DFT results

Si₂N₂O in non-crystalline form, reaction Si-O + HF → Si-F + H-O of one molecule with one Si-O bond, attack at the Si of one SiO3N1 unit, 1.63 Å bond picked for low saddle-point energy, leaving O shared by 2 Si with a bridging angle of 120°; r²SCAN+rVV10 (remark: this method missed its lab check on reaction energies; a learned potential made the glass; the attacked bond doesn't fully break); reaction energy relative to the gas-phase molecule and the pristine glass (negative = exothermic) -1.10 eV
a-Al₂O₃ (7.2 OH/nm²), reaction [C2H3O2]* + WCl5 → Cl* + [C2H3O2]WCl4* at a full inhibitor layer of acetic acid (bound by AcOH + OH* → C2H3O2* + H2O; 5.4 per nm²), less one molecule per cell,, slab cell with a surface area of 1.11 nm²; optB88-vdW//r²SCAN+rVV10 (remark: not checked against measurements; one patch of a glass that a learned potential made; the reference layer relaxed to a lower form; the slab has a lower form); reaction energy from the separated reactants to the adsorbed products -0.53 eV
CHNH(ads) → CH(ads) + NH(ads) on Mo(110); rev-vdW-DF2 (remark: not checked against measurements); reaction energy E_rxn, non-interacting separate adsorbates -1.10 eV
CNH(a) → CN(a) + H(a) on Al₃Sc(111)-Al/Sc; r²SCAN+rVV10//rev-vdW-DF2 (remark: not checked against measurements; the surface itself rearranges); reaction energy E_rxn, non-interacting separate adsorbates -0.49 eV
m-ZrO₂(1̄11) hydroxylated with 4.5 bridging OH nm⁻², reaction [C4H8O]H* + Hf(NMe2)4 → [C4H8O]Hf(NMe2)3* + HNMe2 (Hf(NMe2)4 = tetrakis(dimethylamido)hafnium) at a full inhibitor layer of butanal (bound by butanal + H* → C4H9O*; 3.0 per nm²), less one molecule per cell,, slab cell with a surface area of 1.33 nm²; HSE06-D3(BJ)//r²SCAN+rVV10 (remark: not checked against measurements; the separated products may be too high); reaction energy between isolated reactants and isolated products -1.31 eV
bare Cu(111), reaction RuO4 → RuO3* + O* at a full inhibitor layer of butylamine (bound by BuNH2 → C4H10N* + ½ H2; 6.1 per nm²), 1.48 nm² cell; r²SCAN+rVV10 (remark: not checked against measurements); reaction energy from the separated reactants to the adsorbed products -1.97 eV
Si(100)-(2×1) with one OH and one H per dimer, all OH on the same side of the dimer row, reaction O-H* + O-Hf(NEtMe)3* → (O)2Hf(NEtMe)2* + HNEtMe (later ligand exchange; following O-H* + Hf(NEtMe)4 → O-Hf(NEtMe)3* + HNEtMe; the grafted Hf is bonded to one O of the surface), lateral cell area of 1.18 nm²; RPBE//r²SCAN+rVV10 (remark: not checked against measurements); reaction energy to separated products at the most favorable site found -0.95 eV
scission of CH₂NCH₂* into CH₂NCH* and H* on the (100) face of the δ phase of Ni₂Si terminated by Ni (axes b < a < c); r²SCAN+rVV10//rev-vdW-DF2 (remark: not checked against measurements); reaction energy E_rxn, non-interacting separate adsorbates 0.42 eV
CHCHCHC(ads) → CHCHC(ads) + CH(ads) on mixed-terminated (Co/Si) CoSi(100); optB88-vdW//rev-vdW-DF2 (remark: not checked against measurements); reaction energy E_rxn, non-interacting separate adsorbates 0.63 eV
a-HfO₂ (6.7 OH/nm²), reaction O-H* + EtI → O-C2H5* + HI (EtI = iodoethane), slab cell with a surface area of 1.19 nm²; HSE06-D3(BJ)//r²SCAN+rVV10 (remark: not checked against measurements; one patch of a glass that a learned potential made); reaction energy from the separated reactants to the adsorbed products -0.28 eV; reaction energy between isolated reactants and isolated products 0.29 eV; reaction energy for desorption of the gaseous product 0.57 eV
the reaction (EtCp)* → cyclo[C(CHCH3)CHCHCHCH]* + H* on Ir(211); r²SCAN+rVV10//rev-vdW-DF2 (remark: not checked against measurements); reaction energy E_rxn, non-interacting separate adsorbates -0.69 eV
reaction Rh(acac)(CO)2* → Rh(acac)(CO)* + CO* on Rh(211), acac: acetylacetonate; optB88-vdW//rev-vdW-DF2 (remark: this method puts whole depositions too far uphill); reaction energy E_rxn, non-interacting separate adsorbates -0.25 eV
the reaction C2* → 2 C* on Si-terminated NiSi2(111); optB88-vdW//rev-vdW-DF2 (remark: not checked against measurements); reaction energy E_rxn, non-interacting separate adsorbates 1.67 eV
bare (111) face of platinum, reaction HfCp2Me2 → Hf(C5H5)Me2* + C5H5* (HfCp2Me2 = bis(cyclopentadienyl)dimethylhafnium), slab cell with a surface area of 1.07 nm²; RPBE//r²SCAN+rVV10 (remark: not checked against measurements; its electronic state is in doubt); reaction energy from the separated reactants to the adsorbed products 0.48 eV
hydrogenated amorphous silicon carbonitride (a-SiCN:H, 21 at.% H, Si₄₆N₃₂C₂₆H₂₈ cell), reaction Si-H + H2O → Si-OH + H2 of one molecule with one Si-H bond, for a representative 1.49 Å bond between the Si under attack (bound to 1 H, 1 N, 2 C) and the leaving-group H (bound to 1 Si); rev-vdW-DF2 on r²SCAN+rVV10 geometries (remark: the same calculation in r2SCAN+rVV10 missed its lab check on reaction energies; the glass is a bond-switching model; other bonds change too; this glass's gap and easiest reactions may be those of defects); overall reaction energy from the separated molecule and glass to the reacted glass and gaseous by-product (negative if exothermic) -0.84 eV
porous organosilicate glass (SiCOH) with two methyl groups to three Si (modelled as Si27C18O45H54), reaction Si-O + HF → Si-F + H-O of one molecule with one Si-O bond, at one 1.62 Å bond picked as typical, with the attacked Si bonded to 3 O and 1 C, and the leaving O to 2 Si at an angle of 141° to the bond; r²SCAN on r²SCAN+rVV10 geometries (remark: the same calculation in r2SCAN+rVV10 missed its lab check on reaction energies; the glass is a bond-switching model); reaction energy relative to the gas-phase molecule and the pristine glass (negative = exothermic) -0.09 eV
the reaction CH3N* → CH2N* + H* on Si-terminated MnP-type RhSi(011) (axes b < a < c); r²SCAN+rVV10//rev-vdW-DF2 (remark: not checked against measurements); reaction energy E_rxn, non-interacting separate adsorbates -0.16 eV
α-cristobalite SiO2(101) with 4.9 Si-H per nm², reaction Si-H* + SiMe3(NMe2) → Si-NMe2* + SiHMe3 (SiMe3(NMe2) = (dimethylamino)trimethylsilane), 1.63 nm² cell; HSE06-D3(BJ)//r²SCAN+rVV10 (remark: not checked against measurements); reaction energy from the separated reactants to the adsorbed products -0.77 eV; reaction energy between isolated reactants and isolated products -0.35 eV; reaction energy for desorption of the gaseous product 0.42 eV
reaction Al(N(CH3)2)2(EtCp)* → Al(N(CH3)2)(EtCp)* + N(CH3)2* on Al/Ni-terminated NiAl(110); r²SCAN+rVV10//rev-vdW-DF2 (remark: this method puts whole depositions too far uphill); reaction energy E_rxn, non-interacting separate adsorbates 0.10 eV
reaction cyclo[CH(Si)CHCHCHCH]* → (Cp)* + Si* on Si-terminated ZrSi2(021) (axes c < a < b); RPBE//rev-vdW-DF2 (remark: not checked against measurements); reaction energy E_rxn, non-interacting separate adsorbates 0.11 eV
the reaction CH3CH(CH2)NCHCNC(CH2)CH2* → CH3CH(CH)NCHCNC(CH2)CH2* + H* on Ni(111); r²SCAN+rVV10//rev-vdW-DF2 (remark: not checked against measurements; its magnetic state may differ from rev-vdW-DF2's); reaction energy E_rxn, non-interacting separate adsorbates -0.12 eV
bare cubic TaN(100), distorted, reaction H2 → H* + H* (on the surface's metal atoms), 1.54 nm² cell; RPBE//r²SCAN+rVV10 (remark: not checked against measurements; a structure isn't fully relaxed; its electronic state is in doubt; the ideal slab's distortion is peculiar to this cell); reaction energy from the separated reactants to the adsorbed products -0.67 eV
splitting of surface-bound HI into adsorbed hydrogen and iodine atoms on Al-terminated CuAl₂(001) in the θ phase; optB88-vdW//rev-vdW-DF2 (remark: not checked against measurements); reaction energy E_rxn, non-interacting separate adsorbates -1.53 eV
the reaction CH3C(CH)C(CH2)CH3* → CH3C(C)C(CH2)CH3* + H* on Ru(0001); optB88-vdW//rev-vdW-DF2 (remark: not checked against measurements); reaction energy E_rxn, non-interacting separate adsorbates -0.31 eV